[r²SCAN + SOC + Boltzmann transport with a constant mean free path] Ba2Cd3Bi4 in Cmce, r2SCAN structure, axes a < c < b (remark: the same calculation in r2SCAN missed its lab check; without dispersion, so weakly bound layers or chains may lie too far apart; the mean Hall coefficient's sign depends on the scattering that is assumed; may not be converged; so anisotropic that a polycrystal's value can lie far from the mean): ordinary RH (B ∥ a, B → 0, 295 K) = 24.8 ×10⁻¹⁰ m³/C, weak-field ordinary Hall coefficient at 295 K with the magnetic field along the b axis = 10.5 ×10⁻¹⁰ m³/C, low-field ordinary Hall coefficient RH at 295 K for B ∥ c = 1.20 ×10⁻¹⁰ m³/C, directional mean of the ordinary Hall coefficient for ωcτ ≪ 1 at 295 K (RH < 0 for electrons) = 12.2 ×10⁻¹⁰ m³/C
[rev-vdW-DF2] α-cristobalite SiO2(101) with 4.9 single silanols per nm², band of the bend of OH bonded to Hf and Si (the lower in wavenumber of 2 such; one mode per cell) at the reacting site before the step Hf-O-H* + SiCl4 → Hf-O-SiCl3* + HCl (earlier: HfCl4 binds at O-H and loses Cl as HCl, then H2O replaces the grafted group's Cl with OH, releasing HCl (three times)), 1.6 nm² cell (remark: not checked against measurements; less sure, as it couples to atoms that were held): IIR per cell (E ⊥ surface) = 27 km/mol
[HSE06 on r²SCAN geometries] amorphous In-Ga-Zn oxide (In:Ga:Zn = 2:1:3), O atom (bonded to 2 In and 1 Zn; to 2 In and 2 Zn without the defect; 1.34 Å from the defect) at interstitial H (charge -1; as a hydroxyl; nearest metals Zn at 2.3 Å, Zn at 2.4 Å, Zn at 2.5 Å, In at 2.5 Å and Zn at 2.7 Å) (remark: such values missed their lab check; a learned potential made the glass; it may ionize in a larger cell; metals trap two of the electrons, and in HSE06 such forms are almost never as stable as charge +1; includes a lasting rearrangement of the glass): ¹⁷O NMR quadrupolar coupling parameter C_Q = 3.86 MHz
[scalar-relativistic MP2] neutral Ag atom interacting with a neutral Sb atom in vacuum, lowest-lying state found, central collision (b = 0), energy in the centre-of-mass frame (remark: not checked against measurements): distance of closest approach at 1 eV = 2.013 Å, distance of closest approach at 3 eV = 1.904 Å, distance of closest approach at 10 eV = 1.712 Å, distance of closest approach at 30 eV = 1.491 Å, distance of closest approach at 100 eV = 1.228 Å, distance of closest approach at 300 eV = 0.978 Å
[DFT-HSE06] wurtzite AlN co-doped with Ca (12.5% of cation sites) and Hf (12.5% of cation sites), no applied stress, one SQS realization with cell contents Al₃₆Ca₆Hf₆N₄₈, uniformly poled (one domain) (remark: not checked against measurements): piezoelectric stress coefficient e33 = 1.94 C/m², piezoelectric stress coefficient e31 = -0.65 C/m², piezoelectric stress coefficient e15 = -0.28 C/m², effective e31 of a clamped film = -1.60 C/m²
[HSE06 on r²SCAN geometries] InAs (F-43m) at a substitutional Be doping level of 5.6×10²⁰ cm⁻³ (In-site dopant fraction x = 3.12%), ordered neutral dopants, r2SCAN+rVV10 lattice parameters of the pristine host, spin-orbit coupling neglected (remark: this method missed its lab check): calculated bandgap shift of the undoped host with the same number of holes and a uniform compensating background = -0.008 eV, blue shift of the absorption edge of the undoped host at the same hole concentration in jellium = 0.382 eV, optical mass of the pristine host at the same hole density with compensating jellium = 0.449 m_e, unscreened ħω_p (undoped host, same hole concentration in jellium) = 1.31 eV
[DFT-r2SCAN] wurtzite BeO in P63mc, Hf on Be's site (remark: may be far off, from a poor partition): Bader charge of the Hf atom in charge state +2 = 2.59 e, Bader charge of the Hf atom in charge state +1 = 2.09 e, Bader charge of the Hf atom in charge state 0 = 1.58 e, Bader charge of the Hf atom in charge state -1 = 0.89 e, Bader charge of the Hf atom in charge state -3 = 1.13 e, Bader charge of the Hf atom in charge state -4 = 1.45 e
[r²SCAN+rVV10] La-doped, O-deficient tetragonal HfO₂ (P42/nmc) with La on 12.5% of cation sites and compensating vacancies on 3.12% of O sites, coherent with the (111) plane of the polar phase at +2% biaxial strain, in its own most stable orientation, one SQS supercell (Hf₂₈La₄O₆₂) (remark: this method missed its lab check; the tetragonal cell is distorted, and is tetragonal only on average): mean strain-clamped static permittivity, electronic plus ionic = 25.8, out-of-plane static permittivity at fixed strain, fourfold axis about 55° from the film normal = 24.3, lowest principal clamped static permittivity ε^S = 24.0, intermediate principal static dielectric constant at constant strain = 24.7, largest principal static εr at constant strain = 28.6
[PBE0-D3(BJ)] gaseous Cu(guan), guan: N,N'-diisopropyl-2-dimethylamidoguanidinato: total dipole moment = 0.66 D, HOMO energy level = -5.20 eV, calculated HOMO-LUMO separation = 3.71 eV, E_ZPVE = 758.3 kJ/mol, S° at T = 298 K = 540 J/(mol K), ω of the strongest IR band (harmonic) = 1508 cm⁻¹
[DFT-r2SCAN] H_i in amorphous InGaZnO₄ generated with a cooling rate of 270 K/ps, n = 32 electron-trap sites, EF = E_CBM (remark: a learned potential made the glass): site fraction with stable q = +1 = 100 %
[PBEsol on r²SCAN+rVV10 geometries] free-standing GeO₂(110) thin film (rutile, P42/mnm, 4 cation layers), 2×1 surface unit cell, area 36 Å², H₂O adsorbed on both sides, 2 on each (remark: the same calculation in r2SCAN+rVV10 missed its lab check): surface energy per unit area (mean of both faces, relative to the crystal and free H2O at 0 K) = -0.27 J/m^2, average adsorption energy E_ads per H₂O molecule, referenced to the clean slab (negative if favourable) = -1.413 eV
[rev-vdW-DF2] c-[C(CH)CHCHCHCH]* + O* → c-[C(C)CHCHCHCH]* + OH* on Ir(111): length of the breaking C-H bond in the transition state = 1.40 Å, d(H–O) at the transition state for the incipient bond = 1.24 Å, magnitude of the imaginary frequency at the transition state in the rigid-slab approximation = 1579 cm⁻¹, net adsorbate charge at the transition state from Bader analysis = -0.94 e, zero-point energy contribution to the forward activation barrier = -0.15 eV
[transition-state theory on ωB97M-V//r²SCAN+rVV10] chlorine-terminated Si(001)-2×1 surface, reaction SiCl2(g) + Cl* → SiCl3* (insertion in a surface bond) at a surface Si atom, slab model with a 2.36 nm² lateral cell (remark: not checked against measurements): log₁₀ of the first-order rate constant for reaction from the adsorbed state, in s⁻¹, at 800 °C = 9.0
[HSE06 ΔSCF on r²SCAN+rVV10 geometries] hydroxylated monoclinic ZrO2(-111), with 4.5 bridging OH per nm², C atom (in C6H18N3O3Zr; bonded to 3 H and N; one of 5 alike) of the adsorbed product of the step O-Zr(NMe2)3* + O3 → O-Zr(NMe2)2(NMeCH2-OOOH)* (earlier: Zr(NMe2)4 binds at O-H and loses NMe2 as HNMe2), coverage 0.75 per nm² (remark: its lab check passed, but had no case like this; the product may have lower forms): EB(C 1s) (adsorbate-free surface E_vac = 0, calibrated to one experimental line) = 290.49 eV
[r²SCAN-D4//ωB97X-D3(BJ)] gas-phase DEA reaction SbHCl₂ + e⁻ → SbCl₂⁻ + H (remark: not checked against measurements; a ground state's spin is unsure): 0 K thermochemical limit for the reaction = 0.78 eV
[LAK on r²SCAN geometries] amorphous In-Ga-Zn-O (In:Ga:Zn = 3:1:2), O atom (bonded to 2 In and 2 Zn; 2.48 Å from the defect) at an O vacancy holding one H (charge -1; as H on metal; the missing O was bonded to 2 In, 1 Ga and 1 Zn; nearest metals Ga at 1.9 Å, Zn at 1.9 Å, In at 2.1 Å, In at 2.3 Å and In at 3.7 Å) (remark: such values missed their lab check; a learned potential made the glass; metals trap two of the electrons, and in HSE06 such forms are almost never as stable as charge +1): ¹⁷O NMR quadrupolar coupling parameter C_Q = -2.43 MHz